Simulation summary

Calculations on a (111)-oriented CaF2 surface (Fm-3m) (12.5-Å-thick slab) with r²SCAN yield a VBM depth below vacuum of 8.51 eV. Experimentally, CaF2 (Fm-3m) has an ionisation energy of 11.96 eV (printed as work function, Fermi energy plus half the gap).